Calculated properties

Within r2SCAN+rVV10, an I atom (bonded to H, and to Hf of the surface) of intact adsorbed HI on monoclinic HfO2(-111) hydroxylated to 2.3 bridged and 2.3 terminal OH groups/nm² (θ = 0.76 nm⁻²) (remark: at best metastable, as a reacted form is lower) is found to have a bond length I-H of 1.63 Å, a bond length I-Hf (to the surface) of 3.34 Å and a height above the adsorbate-free surface's top heavy atom of 1.4 Å.